First-principles data

With r²SCAN, we obtain for Sc₂ZrZnN (P4/mmm) a mean interband ε2 from 800 to 2500 nm of 12. With r²SCAN+rVV10, we obtain for Ba₃DyInS₆ (R3̄c) a hole mass (in the ab plane) of 1.8 m_e and a hole mass (along c) of 1.6 m_e. With r²SCAN+rVV10, we obtain for BaIn2Bi (Cmcm) an electrons per atom (filled shells, Bi 6s) of 1.8, a band centre from the Fermi level (filled shells, Bi 6s) of -10.85 eV, an electrons per atom (filled shells, Bi 6p) of 3.8 and a band centre from the Fermi level (filled shells, Bi 6p) of -2.39 eV. Calculations on Zr₂Au₆In (C2/m) with r²SCAN yield an interband ε2 (0.5 eV) of 48, an interband ε2 (0.75 eV) of 40, an interband ε2 (1 eV) of 32, an interband ε2 (1.25 eV) of 27, an interband ε2 (1.5 eV) of 28 and an interband ε2 (2 eV) of 22. Calculations on Cs₂U₃Po₂O₁₄ (P1̄) with r²SCAN yield an electrons per atom (filled shells, Cs 5p) of 5.9, a band centre from the valence band top (filled shells, Cs 5p) of -6.24 eV, an electrons per atom (filled shells, U 6d) of 1.7, a band centre from the valence band top (filled shells, U 6d) of -3.22 eV, an electrons per atom (filled shells, U 5f) of 2.5 and a band centre from the valence band top (filled shells, U 5f) of -1.79 eV. Calculations on Cs₂EuBr₄ (I4/mmm) with r²SCAN+rVV10 yield an electron mass (in the ab plane) of 0.38 m_e and an electron mass (along c) of 3.2 m_e. With r²SCAN+U, we obtain for BiNi2O4 (Fd-3m) a formation energy of -1.16 eV/atom. With r²SCAN, we obtain for Ca₃Mg₄Ge₄ (Immm) a permittivity at 633 nm (ε1) of 26 and a permittivity at 633 nm (ε2) of 17. With r²SCAN, we obtain for ErPtSn (P6̄2m) a formation energy of -1.20 eV/atom. With r²SCAN, we obtain for Gd₂AgSi₃ (Imm2) a nearest neighbours (Si–Si) of 2.31 Å, a nearest neighbours (Ag–Si) of 2.42 Å and a nearest neighbours (Gd–Si) of 3.09 Å. Calculations on YRh₄O₈ (R3̄m) with r²SCAN yield an interband ε2 (0.5 eV) of 7.6, an interband ε2 (0.75 eV) of 2.8, an interband ε2 (1 eV) of 1.4, an interband ε2 (1.25 eV) of 1.2, an interband ε2 (1.5 eV) of 0.80 and an interband ε2 (2 eV) of 0.39. Calculations on Ba₃Am₂O₇ (I4/mmm) with r²SCAN yield a formation energy of -3.01 eV/atom.